initially bare α-quartz SiO2(0001), closed by siloxane bridges, after adsorbing 1.4 HF per nm² (1.44 nm² cell) was studied in r2SCAN+rVV10 (remark: a rebuilt layer, which a real surface needn't reach), where its mean net atomic charge (Bader) of added H with 1 O neighbors equals 0.64 e and its d_H-O (avg.), added H bound to 1 O equals 0.972 Å.
F-substituted β-Ga$_2$O$_3$(010) (rearranged, initially clean, 0.7 O replaced per nm², 2 F per replaced O) (cell area 1.37 nm²) was studied in r2SCAN+rVV10 (remark: a rebuilt layer, which a real surface needn't reach), where its mean net atomic charge (Bader) of added F with 2 Ga neighbors equals -0.76 e and its d_F-Ga (avg.), added F bound to 2 Ga equals 1.968 Å.
Within r2SCAN+rVV10, hydroxylated α-Al$_2$O$_3$(0001) with 15.3 × 10¹⁴ bridging OH cm⁻² and 2.9 × 10¹⁴ adsorbed HF cm⁻² (cell area 1.37 nm²) (remark: a rebuilt layer, which a real surface needn't reach) is found to have a mean net atomic charge (Bader) of added F with 2 Al neighbors of -0.91 e and a d_F-Al (avg.), added F bound to 2 Al of 1.849 Å.
Within r2SCAN+rVV10, initially adsorbate-free monoclinic HfO$_2$(001) (restructured, HF uptake of 2.8 molecules nm⁻²) (cell area 1.05 nm²) (remark: a rebuilt layer, which a real surface needn't reach) is found to have a mean net atomic charge (Bader) of added F with 2 Hf neighbors of -0.78 e and a d_F-Hf (avg.), added F bound to 2 Hf of 2.154 Å.
Within r2SCAN+rVV10, initially bare rutile TiO2(110), after adsorbing 7.8 HBr per nm² (1.15 nm² cell) (remark: sensitive to the slab's thickness) is found to have a mean net atomic charge (Bader) of added H with 1 O neighbors of 0.62 e and a d_H-O (avg.), added H bound to 1 O of 0.992 Å.
silicon (100) surface, initially bare with p(2×2) buckled dimers, after adsorption of 3.4 × 10¹⁴ HCl molecules/cm² (cell area 1.18 nm²) was studied in r2SCAN+rVV10, where its mean net atomic charge (Bader) of added H with 1 Si neighbors equals -0.65 e and its d_H-Si (avg.), added H bound to 1 Si equals 1.489 Å.
Within r2SCAN+rVV10, initially bare AlN(10-10), after replacing 1.1 N per nm² by 3 Cl each (0.93 nm² cell) is found to have a mean net atomic charge (Bader) of added Cl with 1 Al neighbors of -0.84 e and a d_Cl-Al (avg.), added Cl bound to 1 Al of 2.125 Å.
Within r2SCAN+rVV10, hydroxylated monoclinic ZrO2(-111), with 4.5 bridging OH per nm², after replacing 1.5 OH per nm² by Br (1.33 nm² cell) is found to have a mean net atomic charge (Bader) of added Br with 1 Zr neighbors of -0.71 e and a d_Br-Zr (avg.), added Br bound to 1 Zr of 2.779 Å.
Within r2SCAN+rVV10, initially bare W(110), after adsorbing 1.2 F per nm² (0.85 nm² cell) is found to have a mean net atomic charge (Bader) of added F with 2 W neighbors of -0.73 e and a d_F-W (avg.), added F bound to 2 W of 2.125 Å.
β-Si$_3$N$_4$(0001) with 0.7 HF/nm² adsorbed on a surface initially bearing 6.0 F/nm² and 6.0 NH/nm² (cell area 1.50 nm²) was studied in r2SCAN+rVV10, where its mean net atomic charge (Bader) of added F with 1 H neighbors equals -0.76 e and its d_F-H (avg.), added F bound to 1 H equals 0.937 Å.